Crystal & Symmetry & Functional & Shear modulus [GPa] & Young's modulus [GPa] \\
\hline
Be2NiMnAl2O8 & P21/c & r²SCAN+U & 138 & 344 \\